Calculated properties

When the aqueous cleavage of the Sn-O bond of Sn(CH3)2(OH)-OSn(OH)2CH3 (a cluster model of a tin-oxo resist) by HF (3 further explicit waters, etchant at 1 mol/L, a path on which the metal first binds the new group) is calculated with ωB97M-V/C-PCM//B3LYP-D4 (remark: this method missed its lab check; the metal has fewer neighbors than in many solids, so may react far more easily than its film; the metal may hold too few waters; ωB97M-V's barriers on metals are below measured ones; forms with a further bridge, which can be much lower, were left out), the ΔG‡ at 25 °C (maximum rise in G from the reactants or any prior minimum) is 34.7 kJ mol⁻¹ and the log10(k_Eyring/s⁻¹) per bond at 25 °C with 1 mol/L etchant is 6.7.
When Re on Ga's site in beta-Ga2O3 [C2/m] (on the Ga site with 6 O neighbours at a mean 2.00 Å, net spin 1 μB at charge +3 and 2 μB at charge +2) is calculated with r²SCAN (remark: such energies were too low in their lab check), the vertical transition energy for radiative electron capture, initial charge state +3 is 1.62 eV.
We ran PBEsol ΔSCF on r²SCAN+rVV10 geometries on a surface Cu atom (bonded to 9 Cu, and to S of the adsorbate; 0.1 Å above the adsorbate-free surface's top heavy atom) beside intact adsorbed HexSH on clean Cu(111) (adsorbed at a surface density of 0.67 × 10¹⁴ per cm²) (remark: its lab check passed, but had no case like this) and found that its Cu 2p3/2 core-level binding energy relative to E_F (calibrated against one experimental peak) is 932.82 eV and its binding energy offset of the copper 2p3/2 photoemission peak from the substrate's own peak is 0.01 eV.
We ran HSE06 on r²SCAN geometries on an O atom (bonded to 2 Ga and 1 Zn; 2.40 Å from the defect) at an O vacancy holding one H (charge -1; as H on metal; the missing O was bonded to 1 In, 1 Ga and 1 Zn; nearest metals Ga at 1.7 Å, Zn at 1.7 Å, In at 2.4 Å, Ga at 2.6 Å and In at 2.9 Å) in amorphous InGaZnO4 (remark: such values missed their lab check; a learned potential made the glass; it may ionize in a larger cell; metals trap two of the electrons, and in HSE06 such forms are almost never as stable as charge +1) and found that its electric quadrupole coupling constant C_Q of the O-17 nucleus is 5.46 MHz.
We ran LAK on r²SCAN geometries on an H atom (neighbours Ga at 1.58 Å (which has 3 O); nearest O at 2.45 and 2.64 Å) at an O vacancy with one H 2.0 Å away (charge 0; as H on metal; the missing O was bonded to 2 Ga and 1 Zn; the metals nearest to the vacant site are Ga at 1.6 Å, Zn at 2.1 Å, Ga at 2.3 Å, Ga at 3.1 Å and Zn at 3.1 Å) in amorphous In-Ga-Zn-O (In:Ga:Zn = 1:2:1) (remark: not checked against measurements; a learned potential made the glass; this form is never the stable one in HSE06) and found that its A_iso(¹H) is 37.5 MHz, its A_min(¹H) (hyperfine principal value of smallest magnitude) is 34.2 MHz, its ¹H HFCC (intermediate-magnitude principal component) is 35.6 MHz and its principal value of A(¹H) with the largest magnitude is 42.5 MHz.
When an O vacancy in the interfacial region between an amorphous Al2O3 film and the ZnO(11-20) substrate (distance to interface 1 = 5.3 Å, in a-Al2O3, Al coordination number 3) is calculated with HISS (remark: one site in one model; one charge is only metastable; includes a wider rearrangement of the stack; not converged with the cell's size; a lower structure may be missing; the same calculation in HSE06 missed its lab check), the +2/+1 CTL relative to the ZnO VBM is 5.19 eV and the +2/0 CTL relative to the ZnO VBM is 4.28 eV.
When AlCl3* dissociating to AlCl2* + Cl* on Al/Ni-terminated NiAl(110) at 1.2 iPr-dad/nm² (1.64 nm² cell, iPr-dad: 1,4-diisopropyl-1,4-diazabutadiene) is calculated with r²SCAN+rVV10//rev-vdW-DF2 (remark: the same calculation in rev-vdW-DF2 missed its lab check on clean surfaces' barriers; the clean surface's cell may differ in width), the TS energy shift, covered minus clean surface, gas-referenced is -0.36 eV.
When an ordered monolayer of the carboxylic acid C7HF5O2 (R-COOH → RCOO* + ½ H2, R = pentafluorophenyl) on clean Co(0001) (3.81 × 10¹⁴ molecules/cm², 2 per cell) is calculated with BEEF-vdW on rev-vdW-DF2 geometries (remark: not checked against measurements), the reaction energy per molecule relative to the uncoated surface and gas-phase molecules (negative = favorable) is -1.20 eV and the work function of the bare surface is 5.14 eV.
When a Ga atom (bonded to 4 O; 3.79 Å from the defect) at interstitial H (charge -1; as H on metal; nearest metals Ga at 1.5 Å, Ga at 2.4 Å, Ga at 2.6 Å, Ga at 3.0 Å and Ga at 3.1 Å) in amorphous GaZnO_x (Ga/Zn = 5/1) is calculated with r²SCAN (remark: such values missed their lab check; a learned potential made the glass; usually not the lowest form at this charge), the ⁷¹Ga NMR quadrupolar coupling parameter C_Q is 25.8 MHz and the quadrupolar asymmetry parameter η_Q is 0.13.
When cubic scandium trialuminide [Pm-3m] (L1_2, strain applied along the (110) plane normal, no lateral relaxation) is calculated with r²SCAN, the strain energy at 18% tensile strain is 185.6 meV/atom and the strain energy at 21% tensile strain is 231.1 meV/atom.
When Pca2₁ Hf0.5Zr0.5O2 (lattice-matched to the polar phase's (101) plane under -3% biaxial strain, own minimum-energy orientation, cation disorder from a single Hf16Zr16O64 SQS) is calculated with r²SCAN+rVV10, the effective coordination number of Hf is 6.7, the mean bond length around Hf is 2.110 Å, the effective coordination number of Zr is 6.8, the mean bond length around Zr is 2.123 Å, the effective coordination number of O is 3.4 and the mean bond length around O is 2.115 Å.
When the reaction Cl(g) + H* → HCl(g) (abstraction by a radical) at a surface Ge atom on H-terminated Ge(110) (in-plane supercell area 1.36 nm²) is calculated with rev-vdW-DF2//r²SCAN+rVV10 (remark: not checked against measurements), the reaction energy ΔE, separated reactants → separated products is -1.55 eV, the reaction energy to the adsorbed product state, referenced to the separated reactants, before desorption is -1.77 eV and the desorption energy of the volatile product is 0.22 eV.